Simulation summary

1. Si dangling bond (backed by two Si and one O) near the interface of SiO2 on Si(001) (model 3), 0.7 Å into the Si from interface 2, total charge +1, reaction: Si-H → bare Si + H in a nearby bond: DFT (r2SCAN) (remark: one path at one site in one model; the same calculation in HSE06 missed its lab check) energy of the transition state relative to the neutral passivated site alone and a hole at the valence edge of Si 2.46 eV, energy of the final state relative to the neutral passivated site alone and a hole at the valence edge of Si 1.76 eV
2. interface between Si4O5N2 and Si(001), Si dangling bond (backed by three Si, a model of the Pb1 centre) near the interface, 1.0 Å into the Si from interface 2, total charge +1, reaction: Si-H → bare Si + H in a nearby bond: HISS (remark: one path at one site in one model; the same calculation in HSE06 missed its lab check) energy of the transition state relative to the neutral passivated site alone and a hole at the valence edge of Si 2.09 eV